First-principles data

zincblende AlP, Ba_Al center by r2SCAN with HSE06 band edges (remark: not converged with the cell's size; this method missed its lab check) => (+/0) defect level above the top of the valence band 0.76 eV, (+/0) defect level below the bottom of the conduction band 1.52 eV